Calculated properties

* reaction Hhfac* → hfac* + H* on Al/Cu-terminated η2-CuAl(001) (axes b < c < a), Hhfac: hexafluoroacetylacetone (enol), hfac: hexafluoroacetylacetonate: RPBE//rev-vdW-DF2 (remark: not checked against measurements) ΔE of reaction with adsorbates at infinite separation -0.30 eV
* N2 interstitial in amorphous Ga-Zn oxide with a cation ratio of Ga:Zn = 2:1: HSE06 (remark: a learned potential made the glass; not checked against measurements; a lower hop is often missed; one hop doesn't show how mobile it is) site-to-site standard deviation of the lowest activation energy for a single N2 hop (sites beside voids, charge 0) 0.52 eV
* interstitial B at the coincidence interface of tetragonal MoSi2(110) with N-terminated WC-type TaN(0001), one solute atom per 0.71 nm², matched at 4:9 surface cells, rotated by 0.1°, TaN strained by 2.8% and 2.5%: r2SCAN (remark: this method missed its lab check; an idealized interface, with no sites tried inside the TaN; the host has moments that may be an artifact; the fracture surfaces are metastable) Rice-Wang change in cleavage work per impurity atom (negative when embrittling), impurity left on the MoSi2 side of the cleaved interface 0.45 eV, change in work of separation per unit area, solute on the MoSi2 fracture surface 0.10 J/m²
* gas-phase dissociative electron attachment e⁻ + Te(tBu)Cl → Te(tBu)⁻ + Cl: ωB97M-V//ωB97X-D3(BJ) (remark: not checked against measurements) 0 K thermochemical limit for the reaction 0.96 eV